* AgCuCdSnSe4 (I-4): HSE06+SOC largest principal hole effective mass 0.83 m0, hole density-of-states effective mass 0.50 m0, valence band effective density of states Nv at room temperature 9e+18 cm^-3